[DFT-r2SCAN] amorphous InGaZnO4 with a low mass density of 4.75 g cm⁻³, O atom (bonded to 2 In and 2 Ga at 1.86 to 2.19 Å), pristine, quenched model 5 (remark: such values missed their lab check; a learned potential made the glass; the sign means little, as η is near 1): ¹⁷O QCC (C_Q) = -2.32 MHz, EFG asymmetry parameter η = 0.92